DFT results

Within r2SCAN+rVV10, monoclinic MgSbS2Cl in #12 is found to have a net magnetization of 0.00 Bohr magnetons per atom.

Within r2SCAN+rVV10, VTe3 in Cmcm is found to have an enthalpy of formation of -0.25 eV atom⁻¹.

Within r2SCAN+rVV10, rhombohedral Sc2CO in #166 is found to have a bulk modulus of 176 GPa.

Within DFT-r2SCAN, the (104) surface of La2Mn3ZnGe4 in P-4m2 is found to have a specific surface energy of 1.06 J/m^2.

monoclinic BaSiO3 in #14 was studied in r2SCAN+rVV10, where its elongation of the Wulff shape equals 1.1, its Wulff shape flatness equals 1.037, its Wulff area ratio A_{hkl}/A_total for the dominant form equals 31 %, its surface energy weighted by Wulff facet area fractions equals 0.88 J/m^2, its formation energy E_f of 5 nm NPs equals -3.159 eV atom⁻¹ and its ECS sphericity equals 0.91.

Within DFT-r2SCAN, In3GaTe4 in I-42m is found to have a volume per atom of 32.2 A^3/atom.

Within DFT-r2SCAN, hexagonal ThHg3 in #194 is found to have a shear modulus of 21 GPa and a Young's modulus of 58 GPa.

The Ni_i defect in orthorhombic Zn2GaO2N in #36 was studied in the study of a defect (r2SCAN, against HSE06's band edges), where its ΔHf of the defect at EF = E_VBM + Eg/2 in its most favorable growth limit equals 3.46 eV and its interstitial E_f at EF = Eg/2 (elemental chemical potential) equals 2.36 eV.

Within r2SCAN+rVV10, tetragonal AgCuCdSiS4 in #82 is found to have an E_form of the lowest-energy stoichiometric antisite pair of 0.17 eV.

monoclinic Ba3Ga3N5 in #15 was studied in DFT-HSE06, where its calculated smallest direct gap equals 2.65 eV.

Within DFT-r2SCAN, the (110) surface of Na4PbO4 in P-1 is found to have a specific surface energy of 0.55 J/m^2.

Within r2SCAN+U, the V_O⁰ defect in triclinic NiP4O11 in #2 (O-rich) is found to have a defect formation enthalpy ΔHf of 3.84 eV.

The (10-11) surface of Sr5V3O13 in P63/m was studied in r2SCAN+rVV10 (remark: a learned potential puts a cut that couldn't be used 0.10 J/m² lower), where its CBM depth below vacuum (semi-local functional) equals 4.37 eV and its semilocal IP equals 6.25 eV.

LaAg2Bi2 in Cmcm was studied in r2SCAN+rVV10, where its enthalpy of formation equals -0.53 eV atom⁻¹.

trigonal La4P2I3 in #164 was studied in r2SCAN+D4, where its shear modulus equals 15 GPa and its Young's modulus equals 39 GPa.

trigonal ZrTaTe4 in #164 was studied in r2SCAN+D4, where its bulk modulus equals 27 GPa.

The (001) face of tetragonal Ra3Er2O5Cl2 in #139 was studied in DFT-r2SCAN (remark: 4f levels left out), where its CBM depth below vacuum (semi-local functional) equals 1.09 eV and its semilocal IP equals 5.54 eV.

orthorhombic GdPd in #63 was studied in DFT-r2SCAN, where its calculated energy band gap equals 0.00 eV.

hexagonal Cu3In in #194 was studied in r2SCAN+rVV10, where its net magnetization equals 0.00 Bohr magnetons per atom.

Within r2SCANh, monoclinic Ca8Mg8(NO4)(AsO4)7F8 in #5 is found to have a calculated energy band gap of 5.84 eV.

Within DFT-HSE06, monoclinic TiSn9O20 in #12 is found to have a calculated energy band gap of 3.27 eV.

V2FeB2 in P4/mbm was studied in DFT-r2SCAN, where its bulk modulus equals 262 GPa.

cubic ScCo3C in #221 was studied in r2SCAN+rVV10, where its largest atomic magnetic moment equals 1.22 Bohr magnetons, its magnetization equals 0.66 T, its absolute value of the spin polarization at EF equals 26 % and its magnetic energy difference ΔE = E_other − EFM (lowest-energy other order) equals 16 meV per magnetic atom.

Within r2SCAN+U, tetragonal Ca2MnF6 in #136 is found to have an enthalpy of formation of -3.76 eV atom⁻¹.